Simulation summary

orthorhombic ZnFeCrO₄ (space group Imma) by r2SCAN -> largest atom-resolved magnetic moment 3.91 μ_B, saturation magnetisation μ_0M_s 0.32 T, energetic preference for ferromagnetism over the lowest-lying alternative ordering -64 meV per magnetic atom
cubic Fe₃CuN (space group Pm3̄m) by r2SCAN -> largest atom-resolved magnetic moment 2.51 μ_B, saturation magnetisation μ_0M_s 1.72 T, magnitude of the spin polarisation P at the Fermi energy 74 %, energetic preference for ferromagnetism over the lowest-lying alternative ordering 21 meV per magnetic atom [measured: Fe3CuN (Pm-3m): saturation magnetisation 1.6992 T (300 K, 10 nm thick polycrystalline film)]
triclinic LiMn₂(PO₄)₂ (space group P1) by r2SCAN+U -> largest atom-resolved magnetic moment 4.13 μ_B, saturation magnetisation μ_0M_s 0.75 T, energetic preference for ferromagnetism over the lowest-lying alternative ordering 4 meV per magnetic atom
orthorhombic CaCuMn₂O₆ (space group Cmmm) by r2SCAN+U -> largest atom-resolved magnetic moment 2.63 μ_B, saturation magnetisation μ_0M_s 0.57 T, energetic preference for ferromagnetism over the lowest-lying alternative ordering -33 meV per magnetic atom
tetragonal GdAuAl₃ (space group P4/nmm) by r2SCAN (remark: the magnetic order is undecided) -> largest atom-resolved magnetic moment 7.13 μ_B, saturation magnetisation μ_0M_s 0.85 T, magnitude of the spin polarisation P at the Fermi energy 11 %, energetic preference for ferromagnetism over the lowest-lying alternative ordering 1 meV per magnetic atom
orthorhombic Fe₂CuGe₂ (space group Pmma) by PBE -> largest atom-resolved magnetic moment 1.52 μ_B, saturation magnetisation μ_0M_s 0.00 T, magnitude of the spin polarisation P at the Fermi energy 0.0 %, energetic preference for ferromagnetism over the lowest-lying alternative ordering -52 meV per magnetic atom
monoclinic LiBa₂Fe₂N₃ (space group C2/c) by r2SCAN -> largest atom-resolved magnetic moment 2.48 μ_B, saturation magnetisation μ_0M_s 0.00 T, energetic preference for ferromagnetism over the lowest-lying alternative ordering -432 meV per magnetic atom
Tb2NiAl6 (space group I4/mmm) by r2SCAN (remark: 4f moments left out; the magnetic order is undecided) -> largest atom-resolved magnetic moment 0.08 μ_B, saturation magnetisation μ_0M_s 0.04 T, magnitude of the spin polarisation P at the Fermi energy 0.0 %, energetic preference for ferromagnetism over the lowest-lying alternative ordering 4 meV per magnetic atom
tetragonal Na₂MoTcO₆ (space group I4/m) by r2SCAN -> largest atom-resolved magnetic moment 1.19 μ_B, saturation magnetisation μ_0M_s 0.00 T, magnitude of the spin polarisation P at the Fermi energy 0.0 %, energetic preference for ferromagnetism over the lowest-lying alternative ordering -198 meV per magnetic atom
CaFe2B2 (space group I4/mmm) by r2SCAN -> largest atom-resolved magnetic moment 1.13 μ_B, saturation magnetisation μ_0M_s 0.38 T, magnitude of the spin polarisation P at the Fermi energy 57 %, energetic preference for ferromagnetism over the lowest-lying alternative ordering 7.5 meV per magnetic atom
tetragonal YMn₂B₂ (space group I4/mmm) by r2SCAN -> largest atom-resolved magnetic moment 2.95 μ_B, saturation magnetisation μ_0M_s 0.00 T, magnitude of the spin polarisation P at the Fermi energy 0.0 %, energetic preference for ferromagnetism over the lowest-lying alternative ordering -67 meV per magnetic atom
hexagonal CoSe (cobalt monoselenide) (space group P6₃mc) by r2SCAN+rVV10 -> largest atom-resolved magnetic moment 2.23 μ_B, saturation magnetisation μ_0M_s 0.00 T, energetic preference for ferromagnetism over the lowest-lying alternative ordering -190 meV per magnetic atom
monoclinic Ni₂Al₂O₅ (space group C2/m) by r2SCAN -> largest atom-resolved magnetic moment 1.57 μ_B, saturation magnetisation μ_0M_s 0.00 T, energetic preference for ferromagnetism over the lowest-lying alternative ordering -114 meV per magnetic atom
hexagonal YMn₃FeB (space group P6/mmm) by r2SCAN -> largest atom-resolved magnetic moment 2.85 μ_B, saturation magnetisation μ_0M_s 1.48 T, magnitude of the spin polarisation P at the Fermi energy 35 %, energetic preference for ferromagnetism over the lowest-lying alternative ordering 27.2 meV per magnetic atom
CoNi2Pt (space group I4/mmm) by r2SCAN -> largest atom-resolved magnetic moment 2.05 μ_B, saturation magnetisation μ_0M_s 0.95 T, magnitude of the spin polarisation P at the Fermi energy 72 %, energetic preference for ferromagnetism over the lowest-lying alternative ordering 81 meV per magnetic atom
Ac3FeSb6 (space group C222) by r2SCAN -> largest atom-resolved magnetic moment 2.96 μ_B, saturation magnetisation μ_0M_s 0.00 T, magnitude of the spin polarisation P at the Fermi energy 0.0 %, energetic preference for ferromagnetism over the lowest-lying alternative ordering -131 meV per magnetic atom